Simulation summary

When trigonal CaSnTeO6 [P312] is calculated with HSE, the theoretical electronic band gap is 4.67 eV. We ran GGA-PBEsol on hexagonal La6InGa [P-6m2] (under an applied pressure of 2 GPa) and found that its electronic DOS in a window of about ±0.2 eV centered on the Fermi energy is 1.181 states/eV per atom. We ran r²SCAN on Zr2PbC MAX phase and found that its theoretical electronic band gap is 0.00 eV. When tetragonal Ga2Se2Te [I4_1md] (ε_biax = +1.5% in the (001) plane) is calculated with GGA-PBEsol, the reciprocal of the direction-averaged inverse hole effective mass is 0.397 m_e, the strain energy E_s is 2.061 meV/atom and the mean in-plane stress (negative in compression) is 0.854 GPa. We ran PET-OMat-S (machine-learned potential) on orthorhombic Cu3BrI2 [Imm2] and found that its modulus of rigidity (Hill average) is 12.92 GPa, its Young's modulus (Voigt–Reuss–Hill average) is 35.10 GPa, its Poisson's ratio ν_H in the Hill approximation is 0.358, its longitudinal sound speed in the polycrystalline material is 3.256 km/s, its transverse sound velocity v_t of the polycrystalline aggregate is 1.530 km/s and its Θ_D (elastic) is 172.4 K. We ran GGA-PBEsol on Cr2CoGe [P4/mmm] and found that its electronic DOS in a window of about ±0.2 eV centered on the Fermi energy is 0.936 states/eV per atom and its Fermi-surface average of v_F is 2.159 10⁵ m/s. We ran r²SCAN on C16H4Cl4As4 [P-1] (remark: doubtful: it includes the strain energy of another functional's geometry) and found that its formation energy is 0.20 eV atom⁻¹. When rhombohedral Pb3MgSe4 [R-3m] (uniaxial [1-100] strain of +1.5%, laterally clamped) is calculated with r²SCAN, the average nearest-neighbour interatomic distance is 2.978 Å, the shortest bond length from Pb to its first coordination sphere is 3.063 Å and the maximum first-shell Pb–neighbour separation r_max is 3.110 Å.